[LDA] Ge5C3 (P-43m): lowest optical-branch frequency at the BZ center (negative for an imaginary mode) = 150.3 cm^-1